| Formula | Method | Enthalpy of reaction at 298 K [kJ/mol] |
|---|---|---|
| the gas-phase protolysis SiHCl3 + CH3CH2OH → SiHCl2OCH2CH3 + HCl | r²SCAN-D4//ωB97X-D3(BJ) | -27.4 |